First-principles data

When Cd2Zn [I4/mmm, tetragonal] is calculated with PBE, the volume is 20 Å3/atom. We ran PBE on CaCu2O2 [I41/amd, tetragonal] (-1% biaxial strain in the (001) plane) and found that its volume is 13 Å3/atom.